otherwise adsorbate-free Si₀.₅Ge₀.₅(001) 2×1 surface, epitaxially strained to Si (−2.0%), reaction H* + H* → H2(g) (recombinative desorption) at neighbouring atoms of two dimers in one row (Si-H and Ge-H), surface supercell of 2.36 nm²
functional: rev-vdW-DF2//r2SCAN+rVV10
remark: not checked against measurements; one random arrangement of the alloy
ΔE to the non-interacting products (reaction energy): 1.01 eV
reaction energy ΔE before by-product desorption, products adsorbed: 1.21 eV

(101)-oriented α-cristobalite SiO₂ with a single-silanol surface concentration of 4.9 × 10¹⁴ cm⁻², surface O atom (bonded to 2 Si, and to Mg of the adsorbate; 1.7 Å below the adsorbate-free surface's top heavy atom) beside the adsorbed product of the step Mg-O-H* + HfCl4 → Mg-O-HfCl3* + HCl (earlier: MgCp2 binds at O-H and loses Cp as CpH, then H2O replaces the grafted group's Cp with OH, releasing CpH), surface concentration Γ = 0.61 nm⁻²
functional: HSE06 ΔSCF on r2SCAN+rVV10 geometries
remark: its lab check passed, but had no case like this; the product may have lower forms
binding energy Eb of the oxygen 1s level with respect to the vacuum level of the surface without adsorbates (calibrated to one measured line): 538.73 eV
O 1s core-level shift with respect to the substrate line: 0.78 eV

cubic copper (Fm3̄m), Os substituting for Cu at an extrinsic stacking fault (ESF) on (111)
functional: DFT (r2SCAN)
remark: this method missed its lab check
change in fault energy per 1% of sites, estimated for a dilute random solid solution: 3.8 mJ/m²

Mo in place of one N atom 4.3 Å below the TiN(100) surface, Mo shifts off the site during geometry optimization
functional: rev-vdW-DF2
remark: this method missed its lab check on pure metals
substitution energy (Mo taken from solid Mo, N returned to gaseous NH3 minus 3/2 H2): 10.02 eV

O-site N dopant in a-Ga₂O₃, defect of charge 0, nitrogen–gallium bonds 1.85, 1.91 and 1.93 Å long
functional: DFT (r2SCAN)
remark: a learned potential made the glass
net atomic charge of that N from Bader analysis: -1.17 e

a-InZnO (In:Zn = 1:3), Zn atom (neighbours O at 1.89, 1.93, 1.95 and 1.95 Å; nearest metal Zn at 2.73 Å; 4.03 Å from the defect) at interstitial H (charge 0; as H on metal; nearest metals Zn at 1.7 Å, Zn at 2.0 Å, Zn at 2.2 Å, Zn at 2.7 Å and Zn at 2.8 Å)
functional: DFT (r2SCAN)
remark: a learned potential made the glass; the structure isn't a minimum in HSE06; the isotropic part lacks core polarization; this form is never the stable one in HSE06
A_iso(⁶⁷Zn): 3.3 MHz
smallest-magnitude principal value of the ⁶⁷Zn hyperfine tensor: 1.2 MHz
intermediate-magnitude principal value of the ⁶⁷Zn hyperfine tensor: 2.3 MHz
principal value of A(⁶⁷Zn) with the largest magnitude: 6.4 MHz

PFO* dissociation to PF* + O* at the (0001) surface of ruthenium
functional: harmonic transition-state theory on optB88-vdW//rev-vdW-DF2
remark: the same calculation in rev-vdW-DF2 missed its lab check on barriers
200 °C forward rate constant, log10(k/s⁻¹): 2.6
300 °C forward rate constant, log10(k/s⁻¹): 4.4
400 °C forward rate constant, log10(k/s⁻¹): 5.7
log10 of the backward rate constant in site⁻¹ s⁻¹ at 300 °C and unit coverages: -1.1

CH2 on S's site in free-standing monolayer 2H-MoS2
functional: hybrid DFT (HSE06)
equilibrium charge state at midgap: 0.00 e
single stable charge state: 0.00 e

amorphous In-Ga-Zn oxide (In:Ga:Zn = 5:1:3), In atom (neighbours O at 2.04, 2.05, 2.05, 2.24 and 2.51 Å; nearest metal Ga at 3.22 Å; 2.28 Å from the defect) at an O vacancy (charge +2; the missing O was bonded to 3 In and 1 Zn; nearest metals In at 2.3 Å, In at 2.7 Å, Zn at 2.7 Å, In at 2.8 Å and In at 3.4 Å)
functional: HSE06 ΔSCF on r2SCAN geometries
remark: not checked against measurements; a learned potential made the glass; includes a lasting rearrangement of the glass; without the cell's charged background, about 0.2 eV higher per unit of positive charge
In 3d binding energy relative to the average for indium in the defect-free film: 0.19 eV

a-InGaZnO₄ at a low density of 5.53 g/cm³, Ga atom (bonded to 4 O; 3.08 Å from the defect) at interstitial H (charge -1; as H on metal; nearest metals Zn at 1.7 Å, Ga at 1.8 Å, Zn at 2.2 Å, Ga at 2.9 Å and Ga at 3.1 Å)
functional: HSE06 on r2SCAN geometries
remark: such values missed their lab check; a learned potential made the glass; usually not the lowest form at this charge
⁷¹Ga quadrupolar coupling constant C_Q: 18.7 MHz

HfCp2Cl2 adsorbed on bare Co(0001), non-dissociative adsorption, θ = 1.19 nm⁻²
functional: rev-vdW-DF2
minimum Hf-Co distance between adsorbate Hf and surface Co: 3.03 angstrom

gas-phase reaction Si(CH3)3(OCH3) + SiH3OH → Si(CH3)3(OSiH3) + CH3OH, second reactant: a molecular model of a lone silanol, in its smallest model; surface modeled: silica
functional: ωB97X-D3(BJ)
entropy change of the reaction at 298 K and 1 bar: 5.0 J/(mol K)
vibrational zero-point term in ΔrH: 1.8 kJ mol⁻¹

silicon, complex formed by oxygen at an interstitial site and a single vacancy (Oᵢ–V_Si), charge -1, spin 1/2, about C2v symmetry, nucleus: Si with 3 Si at 2.33 to 2.38 Å, with the most spin, mean of 2 alike
functional: DD-PBE0 on HSE06 geometries
∫(ρ↑ − ρ↓) dV over the atom's Voronoi cell: 0.250 electrons

amorphous Al2O3 with 7.2 OH per nm², reaction O-H* + Mo(NtBu)2(NMe2)2 → O-Mo(NtBu)2(NMe2)* + HNMe2 (Mo(NtBu)2(NMe2)2 = bis(tert-butylimido)bis(dimethylamido)molybdenum) at a full inhibitor layer of (dimethylamino)trimethylsilane (bound by SiMe3(NMe2) + H* → SiC3H9* + C2H7N; 2.7 per nm²), 1.11 nm² cell, gas at 10 Pa
functional: transition-state theory on optB88-vdW//r2SCAN+rVV10
remark: not checked against measurements; crowded by its periodic images; one patch of a glass that a learned potential made; the slab has a lower form; with estimated vibrations
log10 of the net rate per site in s⁻¹ at 150 °C, ignoring competing reactions: -25.5
log10 of the net rate per site in s⁻¹ at 250 °C, ignoring competing reactions: -21.7
log10 of the net rate per site in s⁻¹ at 350 °C, ignoring competing reactions: -19.2

removal of one bromine atom from an isolated CCl₂BrI molecule to leave CCl₂I
functional: CCSD(T)//ωB97X-D3(BJ)
remark: not checked against measurements
BDE at 0 K: 2.22 eV

an isolated pair of neutral Ba and Au atoms, lowest electronic state found
functional: scalar-relativistic r2SCAN
energy gap between the two lowest electronic configurations found at 1 Å: 0.12 eV
energy gap between the two lowest electronic configurations found at 1.1 Å: 0.42 eV
energy gap between the two lowest electronic configurations found at 1.2 Å: 0.58 eV
energy gap between the two lowest electronic configurations found at 1.3 Å: 0.64 eV
energy gap between the two lowest electronic configurations found at 1.4 Å: 0.61 eV
energy gap between the two lowest electronic configurations found at 1.5 Å: 0.52 eV

clean anatase TiO₂(101) surface, ordered monolayer of the phosphonic acid C12H11O3P (R-PO(OH)2 → RPO3H* + H*, R = biphenyl-4-yl, H* on a surface anion), grafting density 3.45 molecules/nm², 2 per simulation cell
functional: r2SCAN+rVV10 on rev-vdW-DF2 geometries
remark: not checked against measurements
ΔE_rxn per molecule (vs uncoated surface + gas, negative if favourable): -3.03 eV

a-In–Ga–Zn–O with cation ratio In:Ga:Zn = 4:2:3, O atom (bonded to 1 In and 2 Ga; 2.65 Å from the defect) at interstitial H (charge -1; as H on metal; nearest metals In at 1.8 Å, Ga at 2.3 Å, Ga at 2.7 Å, Zn at 2.8 Å and Zn at 3.0 Å)
functional: HSE06 on r2SCAN geometries
remark: such values missed their lab check; a learned potential made the glass; usually not the lowest form at this charge
C_Q(¹⁷O): 6.74 MHz

gas-phase dissociation InMe(Me-amd) → InMe + Me-amd, Me-amd: N,N'-dimethylacetamidinato
functional: ωB97M-V//ωB97X-D3(BJ)
remark: not checked against measurements
BDE at 0 K: 1.93 eV

w-Al₀.₇₅Sc₀.₂₅N with 6.25% Zr and 2.08% compensating vacancies on the cation sublattice, (0001) film, -1% biaxial strain, one Al₃₂Sc₁₂Zr₃N₄₈ SQS
functional: DFT (PBEsol)
remark: the same calculation in r2SCAN+rVV10 missed its lab check
electromechanical coupling factor kt²: 20.1 %

the aqueous cleavage of the Hf-N bond of Hf(OH)3-NH2 (a cluster model of the oxidised surface of a nitride of Hf) by H2O2 (keeping its O-O bond), 3 further explicit waters, etchant at 1 mol/L, a path on which the metal first binds the new group
functional: ωB97M-V/SMD//B3LYP-D4
remark: this method missed its lab check; includes the metal's uptake of water; the metal may hold too few waters
free energy of the pre-reaction complex with respect to the isolated reactants at 25 °C: -133.8 kJ mol⁻¹
Gibbs energy of activation Δ‡G for TS1 measured from the isolated reactants (formation of the Hf-O bond, 25 °C): -95.4 kJ mol⁻¹
Gibbs free energy of the first intermediate (bond intact, new non-water ligand on the metal) relative to the separated reactants at 25 °C: -118.2 kJ mol⁻¹
ΔG(TS2, 2 H transfers) vs. separated reactants at 25 °C: -93.4 kJ mol⁻¹
relative Gibbs energy ΔG of INT2 (bond uncleaved, incoming non-water group bound to the metal, 25 °C, separated reactants as zero): -136.0 kJ mol⁻¹
G(TS3) − G(separated reactants) at 25 °C for forming the Hf–O bond with 2 H transfers: -115.9 kJ mol⁻¹

[Cd(C₆H₅N₃)(H₂O)₅]²⁺ in aqueous solution, octahedral, singlet, ligand bound by 1 ring N, protonated at ring N; ligand, in any protonation state: benzotriazole
functional: ωB97M-V/SMD//B3LYP-D4 with no outer waters
IAO net charge q(Cd): 1.59 e
intrinsic atomic orbital charge on the benzotriazole ligand: 0.13 e
average H2O ligand charge (IAO): 0.06 e
max q_IAO(H): 0.433 e

free-standing puckered SnS ML with C at one S site
functional: rev-vdW-DF2
remark: a further charge may be stable
equilibrium charge state at midgap: 0.00 e

anatase TiO2 with 2 Er for Ti and 1 O vacancy in 12 formula units, lowest arrangement found, stress-free, space group P1, the ideal anatase cell's axes a ≤ b
functional: DFT (LDA)
remark: the same calculation in PBEsol on the r2SCAN+rVV10 structure missed its lab check
clamped-ion permittivity ε∞,a: 5.94
b-axis optical permittivity: 5.46
high-frequency dielectric constant along c: 5.42

β-silicon nitride, complex formed by a substitutional magnesium impurity at the silicon site and a substitutional carbon impurity at the silicon site (MgSi–CSi), charge -2, C1 symmetry, local vibrational mode: the highest of 3 found about its light atoms, mainly a stretch of N-C
functional: RPBE at r2SCAN's lattice
remark: further local modes may be missing
wave number within the harmonic approximation: 1420 cm-1

WCl₅* + Zn* → WCl₄* + ZnCl* on W(110)
functional: harmonic transition-state theory on rev-vdW-DF2
remark: this method missed its lab check on barriers; only an estimate, as no saddle converged
log10 of the forward rate constant in s⁻¹ at 200 °C, per site at unit coverages: 11.9
log10 of the forward rate constant in s⁻¹ at 300 °C, per site at unit coverages: 12.0
log10 of the forward rate constant in s⁻¹ at 400 °C, per site at unit coverages: 12.0
log10 of the backward rate constant in site⁻¹ s⁻¹ at 300 °C and unit coverages: 8.7

substrate-free HfO₂ film 6 cation layers thick, cut parallel to the (100) plane of the monoclinic P21/c crystal, -3% in-plane biaxial strain, unpassivated
functional: one-shot HSE06 on r2SCAN+rVV10 orbitals and geometries
remark: not checked against measurements; the k-mesh can miss a band edge
ionisation energy I (mean of top and bottom faces): 8.36 eV
E_vac − E_CBM averaged over both faces: 2.72 eV
theoretical bandgap energy (counting any surface states): 5.64 eV

cubic indium(III) oxide, complex formed by fluorine at an interstitial site and a substitutional germanium impurity at the indium site (Fᵢ–Ge_In), charge +1, spin 1/2, on the In site with 6 O at a mean 2.18 Å, about C1 symmetry, nucleus: In with 6 O at 2.12 to 2.31 Å, 4.45 Å from the atom with the most spin
functional: hybrid DFT (HSE06)
remark: a lower, rearranged state exists
indium-115 quadrupole coupling constant eQV_zz/h: 177 MHz
quadrupole asymmetry parameter: 0.62
∫(ρ↑ − ρ↓) dV over the atom's Voronoi cell: 0.002 electrons
integrated s spin density inside the atomic PAW sphere: -0.001 electrons
p-projected spin magnetization within the atom's PAW sphere: 0.001 electrons
Nd↑ − Nd↓ in the atom's PAW sphere: 0.003 electrons

a shorted capacitor of polar (Pca21) HfO2 (001) between Ir(111) electrodes, 8 cation planes thick, fcc Ir strained to fit the film, abrupt single-domain model, polarization counted from cubic fluorite
functional: LDA on r2SCAN+rVV10 geometries
remark: the same calculation in r2SCAN+rVV10 missed its lab check; the electrode is strained by up to 6.4%; includes any change in the interface's bonding
n-type SBH difference between polarization states (away from minus toward the electrode): -0.04 eV

H + ZrCl₄ → HCl + ZrCl₃ (abstraction, gas phase)
functional: ωB97X-D3(BJ)
length of the first reactant's zirconium–chlorine bond undergoing reaction: 2.31 angstrom
Zr–Cl Mayer bond order in the first reactant (reacting bond): 1.12
Hirshfeld partial charge on the Zr atom of the first reactant: 0.63 e

third transition state in the aqueous cleavage of the Si-N bond of Si(NHSiH3)(OSiH3)(OH)-NHSiH3 (a cluster model of silicon oxynitride) by water (helped by H3PO4), 3 further explicit waters, etchant at 1 mol/L, associative path; at this point: Si-N breaks
functional: ωB97M-V/SMD//B3LYP-D4
Si(central)–N(leaving) Wiberg index: 0.24
charge of the central Si in Knizia's intrinsic atomic orbital scheme: 1.82 e
IAO atomic charge on the departing N atom: -0.96 e

cubic gold (Fm3̄m), self-supporting film (orientation (100), thickness 1.86 nm), [011] transport, 9 ML slab, 300 K
functional: RPBE on rescaled r2SCAN geometries
remark: not checked against measurements
width-normalized ballistic conductance at ΔEF = -0.2 eV: 20.3 G₀/nm
width-normalized ballistic conductance at ΔEF = -0.1 eV: 20.4 G₀/nm
width-normalized ballistic conductance at ΔEF = +0.1 eV: 20.5 G₀/nm
width-normalized ballistic conductance at ΔEF = +0.2 eV: 20.9 G₀/nm